PBEsol ΔSCF on r²SCAN+rVV10 geometries run on bare GaAs (110) substrate, surface Ga atom (bonded to 3 As, and to N of the adsorbate; 0.2 Å below the adsorbate-free surface's top heavy atom; one of 2 alike) beside intact adsorbed Zr(NMe2)4, coverage 0.74 per nm² (remark: its lab check passed, but had no case like this) finished: Ga 2p3/2 BE shift from the substrate signal = -0.03 eV
PBEsol ΔSCF on r²SCAN+rVV10 geometries run on pristine (010) facet of β-phase Ga₂O₃, surface Ga atom (bonded to 4 O; 0.7 Å below the adsorbate-free surface's top heavy atom) beside intact adsorbed MoF6, coverage 0.73 per nm² (remark: its lab check passed, but had no case like this; the surface is metastable, as it has a lower form; partly dissociated, with a bond stretched by over 18%; at best metastable, as a reacted form is lower; a bond of the surface opens) finished: Ga 2p3/2 BE shift from the substrate signal = 0.50 eV
HSE06 ΔSCF on r²SCAN+rVV10 geometries run on bare Ge(100), with buckled dimers (p(2×2)), Ga atom (bonded to 3 C, and to Ge of the surface) of intact adsorbed GaEt3, coverage 0.78 per nm² (remark: not checked against measurements; at best metastable, as a reacted form is lower) finished: Ga 2p3/2 XPS binding-energy shift referenced to Ga bonded to 3 C in gaseous Ga(C2H5)3 = -2.36 eV